monoclinic W₂Se₃S (No. 8), 2D sheet, 2 layers thick by LDA (remark: doubtful) => ionization energy 5.23 eV
Si3H (P-3m1), sheet, 2 layers by LDA => ionization energy 4.73 eV
3C-silicon carbide (No. 216), (110) surface plane, slab thickness 10.9 Å, H-passivated by MS2 => ionization energy 5.32 eV
wurtzite cadmium selenide (No. 186), (101̄0) surface plane, 7.5 Å thick by PBE => ionization energy 5.64 eV; vs measured: CdSe (wurtzite, P63mc): ionisation energy = 6.62 eV (photothreshold)
hexagonal KSrCO₃F (No. 187), (112̄0) surface plane, 5.2 Å thick by PBE => ionization energy 5.17 eV
Ge3Si (P63mc), (10-10) surface, 7.0 Å film, hydrogen-capped by HSE06@PBE => ionization energy 4.94 eV
monoclinic CdBiO₂Cl (No. 11), 2D sheet, 1-layer-thick film by PBE+D3(BJ) => ionization energy 6.90 eV
trigonal BaSrHgAs₂ (No. 156), (112̄0) surface plane, 4.6 Å thick by PBEsol => ionization energy 3.96 eV
R8 germanium (No. 148), (112̄0) surface plane, slab thickness 12.3 Å, H-passivated by PBE => ionization energy 4.24 eV
SnPtS₄, 2D sheet by HSE06 => ionization energy 6.73 eV
HInO2 (Pmn21), (100) surface, 6.7 Å film by PBE => ionization energy 6.68 eV
vacancy-ordered double perovskite cesium tin(IV) chloride, (110) surface plane, 14.6 Å thick by HSE06@PBE => ionization energy 8.16 eV
rhombohedral KYS₂ (No. 166), (112̄0) surface plane, 4.1 Å thick by PBEsol => ionization energy 5.36 eV
trigonal Al₃NPAs (No. 156), (112̄0) surface plane, 7.3 Å thick by r2SCAN => ionization energy 5.51 eV
rhombohedral bismuth(III) selenide (No. 166), 2D sheet, 3 layers thick by HSE06@PBE => ionization energy 5.83 eV
rhombohedral Pb₂SeTe (No. 166), (112̄0) surface plane, 9.0 Å thick by HSE06@PBE => ionization energy 5.12 eV